{"compound": "brookite TiO₂(100) (Pbca, free-standing slab, 6 cation layers)", "system": "Miller indices referred to a 9.2 × 5.4 × 5.1 Å cell, NH substituted for O, 1 per 28 Å² surface cell on each side", "method": "one-shot HSE06 on r2SCAN+rVV10 orbitals and geometries", "remark": "not checked against measurements; sensitive to the arrangement of H", "shift in bulk-based ionization potential from the bare-slab value (averaged over both surfaces) [eV]": -1.06}
{"compound": "bare tungsten(110)", "system": "reaction MoCl5 → MoCl4* + Cl* at a full inhibitor layer of trimethylamine (bound by NMe3 → C3H8N* + ½ H2; 3.4 per nm²), at a gas pressure of 10 Pa, in a 1.48 nm² simulation cell", "method": "transition-state theory on optB88-vdW//r2SCAN+rVV10", "remark": "not checked against measurements; with estimated vibrations", "Arrhenius activation energy of the surface reaction starting from the adsorbed state at 400 °C [eV]": 0.31, "log10(k/s⁻¹) from the adsorbed state at 400 °C": 10.9, "log kb (base 10, backward reaction, s⁻¹) at 400 °C": 12.6, "log10(r_fwd / s⁻¹) per site at 400 °C, reverse reaction neglected": 4.1}